First-principles data

rev-vdW-DF2//r2SCAN+rVV10 gives the reaction O-H* + Ru(tmm)(CO)3 → O-Ru(CO)3(tmm·H)* (Ru(tmm)(CO)3 = tricarbonyl(trimethylenemethane)ruthenium) on amorphous Ta2O5 with 4.7×10¹⁴ OH/cm² (A = 1.27 nm² per cell) (remark: not checked against measurements; one patch of a glass that a learned potential made; the slab has a lower form) a reaction energy (from the separated reactants to the adsorbed products) of -0.68 eV. optB88-vdW//r2SCAN+rVV10 predicts that the reaction SiMe2(NMe2)2 → SiMe2(NMe2)* + NMe2* (SiMe2(NMe2)2 = bis(dimethylamino)dimethylsilane) on amorphous TiO2 with 4.1×10¹⁴ OH/cm² (A = 1.46 nm² per cell) (remark: not checked against measurements; one patch of a glass that a learned potential made) has a reaction energy (from the separated reactants to the adsorbed products, with the surface annealed) of -1.59 eV. optB88-vdW//r2SCAN+rVV10 predicts that the reaction MoOCl4 → MoCl4* + O* on bare WC(0001), ending in W (A = 0.88 nm² per cell) (remark: not checked against measurements) has a reaction energy (from the separated reactants to the adsorbed products) of -6.70 eV. optB88-vdW//rev-vdW-DF2 gives the reaction cyclo[C(CH2CH3)(Si)CHCHCHCH]* → (EtCp)* + Si* on Si-terminated IrSi(011) (axes b < a < c) (remark: not checked against measurements) a reaction energy (each species adsorbed separately) of -0.07 eV. rev-vdW-DF2 predicts that AlH–N(CH3)2 bond cleavage in adsorbed AlH(N(CH3)2), leaving AlH* and N(CH3)2*, on the Al/Rh-terminated (110) surface of RhAl (remark: this method puts whole depositions too far uphill) has a reaction energy (each species adsorbed separately) of 0.75 eV. optB88-vdW//r2SCAN+rVV10 gives the reaction O-H* + HfCp2Cl2 → O-Hf(C5H5)Cl2* + CpH (HfCp2Cl2 = dichlorobis(cyclopentadienyl)hafnium) at a full inhibitor layer of butanethiol (bound by BuSH + OH* → C4H9S* + H2O; 3.3 per nm²) on amorphous HfO2 with 6.7×10¹⁴ OH/cm² (A = 1.19 nm² per cell) (remark: not checked against measurements; a surface atom is drawn up, over an unknown barrier; one patch of a glass that a learned potential made) a reaction energy (from the separated reactants to the adsorbed products) of 0.01 eV and a reaction energy (from the separated reactants to the separated products) of 0.31 eV. r2SCAN+rVV10 predicts that the reaction H* + H* → H2(g) (recombinative desorption) with one atom from each of two neighbouring top atoms that aren't dimerised (SiH-H and SiH-H) on H-covered Ge(001)-2×1, with its top layer of Si (2.56 nm² cell) (remark: not checked against measurements) has a reaction energy (to the separated products) of 0.25 eV, a reaction energy (to the adsorbed products, before desorption) of 0.25 eV and a desorption energy of the gaseous product of 0.01 eV. rev-vdW-DF2 on r2SCAN+rVV10 geometries predicts that the reaction Ta-N + HF → Ta-F + H-N of one molecule with one Ta-N bond in glassy Ta3N5 (single reaction site chosen for low E_product, 1.91 Å bond, first shell of attacked Ta: 4 N, of leaving N: 3 Ta, θ at N = 109° and 133° relative to the bond) (remark: the same calculation in r2SCAN+rVV10 missed its lab check on reaction energies; a learned potential made the glass; other bonds change too; the search is unsure in glasses with a metal; the molecule splits at another bond first; the attacked bond doesn't fully break) has a reaction energy (from the free gas and the empty glass, negative if favourable) of -1.64 eV. RPBE//rev-vdW-DF2 gives the reaction MoO2(acac)2* + O* → MoO2(acac)* + CH3C(O)2CHC(CH3)O* on Mo(110) (acac: acetylacetonate) (remark: this method puts whole depositions too far uphill) a reaction energy (each species adsorbed separately) of 0.94 eV. RPBE//rev-vdW-DF2 predicts that the AlH(CH3)* → AlH* + CH3* step on the Al-terminated (110) facet of γ-TiAl (remark: this method puts whole depositions too far uphill) has a reaction energy (each species adsorbed separately) of 0.42 eV. HSE06-D3(BJ)//r2SCAN+rVV10 with a CCSD(T) cluster correction gives the etch step (*Si)2Si(OH)2 + H2O(g) + H2O(g) → (*Si)Si(OH)3 + *SiH + H2O(g) (H2O breaking the Si-Si back bond, with a second H2O as the proton's relay; once the site has reacted with 1 H2O) on Si(111) with one H bonded to every outermost Si atom (surface area of 1.15 nm² per cell) (remark: not checked against measurements; other bonds change too) a reaction energy (from the separated reactants to the separated products) of -0.75 eV, a reaction energy (from the separated reactants to the adsorbed products, before desorption) of -1.02 eV and a desorption energy of the gaseous product of 0.27 eV. optB88-vdW//r2SCAN+rVV10 gives the reaction Ru(tmm)(CO)3 → Ru(tmm)(CO)2* + CO* (Ru(tmm)(CO)3 = tricarbonyl(trimethylenemethane)ruthenium) at a full inhibitor layer of CF3COOH (bound by CF3COOH → C2O2F3* + ½ H2; 5.6 per nm²), less one molecule per cell, on clean TiN(100) (A = 1.78 nm² per cell) (remark: not checked against measurements) a reaction energy (from the separated reactants to the adsorbed products) of 0.33 eV. rev-vdW-DF2 predicts that 1,3-CHD* → cyclo[CH2CHCHCHCHCH]* + H* on the Ir(211) surface (chd: 1,3-cyclohexadiene) (remark: not checked against measurements) has a reaction energy (each species adsorbed separately) of -0.51 eV. optB88-vdW//r2SCAN+rVV10 predicts that the reaction OctSH → C8H17S* + H* (by S-H scission; OctSH = 1-octanethiol) on clean ruthenium (0001) surface (A = 1.57 nm² per cell) (remark: not checked against measurements) has a reaction energy (from the separated reactants to the adsorbed products, with the surface annealed) of -3.44 eV. optB88-vdW//rev-vdW-DF2 gives the surface reaction CH2CO* + O* ⟶ CHCO* + OH* on the Ni(111) slab (remark: not checked against measurements) a reaction energy (each species adsorbed separately) of -0.14 eV. r2SCAN on r2SCAN+rVV10 geometries gives the reaction Si-O + H2O → Si-OH + H-O of one molecule with one Si-O bond in porous OSG (SiCOH) with CH3/Si = 2/3 (Si27C18O45H54 cell) (one site chosen for a low-lying TS, d(Si–O) = 1.61 Å, ∠Si–O–Si = 133°, 4 O on the attacked Si, 2 Si on the leaving O) (remark: the same calculation in r2SCAN+rVV10 missed its lab check on reaction energies; the glass is a bond-switching model) a reaction energy (from the free gas and the empty glass, negative if favourable) of -0.05 eV. r2SCAN+rVV10//rev-vdW-DF2 gives Al(CH3)_ads + H_ads → Al_ads + CH4_ads on the (110) surface of tungsten (remark: this method puts whole depositions too far uphill) a reaction energy (each species adsorbed separately) of 0.98 eV. RPBE//rev-vdW-DF2 predicts that CH3C(a) → CH3(a) + C(a), HfN(100), Hf/N termination (remark: not checked against measurements; the program warned about an electronic state) has a reaction energy (each species adsorbed separately) of -0.34 eV. HSE06-D3(BJ)//r2SCAN+rVV10 gives the etch step (*N)2SiF2 + HF(g) + HF(g) → (*N)SiF3 + *NH + HF(g) (HF breaking the Si-N back bond, with a second HF as the proton's relay; once the site has reacted with 1 HF) on amorphous Si3N4 with 4.3 F and 4.3 NH per nm² (at the Si that starts bonded to F at 1.58, F at 1.58, N at 1.72 and N at 1.74 Å, whose 1.72 Å bond breaks, 1.16 nm² cell) (remark: not checked against measurements; its edge-sharing tetrahedra may be unusually reactive; one patch of a glass that a learned potential made; one site of one small amorphous model; the surface is metastable, as it has a lower form) a reaction energy (from the separated reactants to the separated products) of -0.93 eV and a reaction energy (from the separated reactants to the adsorbed products, before desorption) of -1.65 eV. r2SCAN+rVV10 gives the reaction N-H* + Ru(acac)2(CO)2 → N-Ru(acac)(CO)2* + Hacac (Ru(acac)2(CO)2 = bis(acetylacetonato)dicarbonylruthenium) on AlN(0001), with NH2 on three in four of the top Al atoms and NH3 on the rest (1.00 nm² cell) (remark: not checked against measurements; the polar slab has an unscreened field) a reaction energy (from the separated reactants to the adsorbed products) of 0.44 eV, a reaction energy (from the separated reactants to the separated products) of 1.03 eV, a reaction energy (from the separated reactants to the separated products, with the surface annealed) of -0.22 eV and a desorption energy of the gaseous product of 0.59 eV. ωB97M-V//r2SCAN+rVV10 gives the reaction O-H* + O-SiH2(NHtBu)* → (O)2SiH2* + tBuNH2 (later ligand exchange; following O-H* + SiH2(NHtBu)2 → O-SiH2(NHtBu)* + tBuNH2; the grafted Si is bonded to one O of the surface) on amorphous InGaZnO4 with 6.9 OH per nm² (1.16 nm² cell) (remark: not checked against measurements; may be largely strain; one patch of a glass that a learned potential made; other bonds change too) a reaction energy (to the separated products) of 1.30 eV and a desorption energy of the gaseous product of 0.74 eV. rev-vdW-DF2 on r2SCAN+rVV10 geometries gives the reaction Y-O + HF → Y-F + H-O of one molecule with one Y-O bond in glassy Y2Si2O7 (one representative bond of length 2.44 Å between the attacked Y (bound to 7 O) and the departing O (bound to 1 Si and 2 Y, at 102° and 136° to the bond)) (remark: the same calculation in r2SCAN+rVV10 missed its lab check on reaction energies; a learned potential made the glass; other bonds change too; the search is unsure in glasses with a metal; the molecule falls apart with no barrier) a reaction energy (from the free gas and the empty glass, negative if favourable) of -0.39 eV. optB88-vdW//rev-vdW-DF2 gives conversion of the ring species cyclo[CCCH2CHCHCHCHCH]* to cyclo[CCCH2CHCHCCHCH]* with release of H* onto Al/Ir-terminated IrAl(110) (remark: not checked against measurements) a reaction energy (each species adsorbed separately) of 0.34 eV. optB88-vdW//r2SCAN+rVV10 predicts that the reaction O-H* + Ru(EtCp)2 → O-Ru(EtCp)* + EtCpH (Ru(EtCp)2 = bis(ethylcyclopentadienyl)ruthenium) at a full inhibitor layer of (dimethylamino)trimethylsilane (bound by SiMe3(NMe2) + H* → SiC3H9* + C2H7N; 2.5 per nm²), less one molecule per cell, on model ruthenium native oxide, disordered RuO2 on Ru(0001), OH density 3.8 per nm² (A = 1.57 nm² per cell) (remark: not checked against measurements; its electronic state is in doubt; one patch of a glass that a learned potential made) has a reaction energy (from the separated reactants to the adsorbed products) of 0.56 eV.